DFT results

MACE-MPA-0 (machine-learned potential) gives intermetallic Cu3AuLi16 in I4/m, #87 a bulk modulus B0 of 23 GPa.